We ran HSE06 on r²SCAN geometries on an O atom (bonded to 1 In, 1 Ga and 1 Zn; to 2 In and 1 Ga without the defect; 2.01 Å from the defect) at an O vacancy holding one H (charge +1; as H on metal; the missing O was bonded to 2 In and 1 Zn; nearest metals Zn at 2.1 Å, In at 2.1 Å, In at 2.1 Å, Ga at 3.0 Å and Zn at 3.5 Å) in melt-quenched amorphous InGaZnO4 (quench rate 3 K/ps) (remark: such values missed their lab check; a learned potential made the glass) and found that its ¹⁷O NMR quadrupolar coupling parameter C_Q is 2.85 MHz.